α-O6Pb3S by r2SCAN+rVV10 => density ρ 7.55 g/cm^3, signed distance to the hull of all other phases (positive above) 23 meV atom⁻¹, cohesive energy (E_coh) 4.43 eV per atom [experiment: density 7.6 g/cm³ (β, monoclinic)]